First-principles data

Gd2Fe9Al8 (R-3m); DFT-r2SCAN; magnetic moment: 0.2 μ_B/atom
orthorhombic KTe3 (Cmcm); optB86b-vdW; magnetic moment: 0.0 μ_B/atom
Heusler ScCo2Ga; DFT-r2SCAN; magnetic moment: 0.0 μ_B/atom; vs measured: saturation moment per atom 0.125 μB (at 4.2 or 5 K)
triclinic Cr3O8 (P-1); r2SCAN+U; magnetic moment: 0.0 μ_B/atom
orthorhombic Th2Re5Si5 (Amm2); DFT-r2SCAN; magnetic moment: 0.0 μ_B/atom
LaIr2Ge2 (P4/nmm); DFT-r2SCAN; magnetic moment: 0.0 μ_B/atom
cubic K3VS4 (I-43m); DFT-PBE; magnetic moment: 0.0 μ_B/atom
triclinic Na4ZnO3 (P-1); DFT-r2SCAN; magnetic moment: 0.0 μ_B/atom
double perovskite Sr2LuNbO6; DFT-HSE06; magnetic moment: 0.0 μ_B/atom
monoclinic MnWO4 (C2); r2SCAN+U; magnetic moment: 0.0 μ_B/atom
tetragonal TlMnHI2 (P4/mmm); r2SCAN+U+rVV10; magnetic moment: 0.0 μ_B/atom
orthorhombic LiBeN (Pnma); r2SCAN+rVV10; magnetic moment: 0.0 μ_B/atom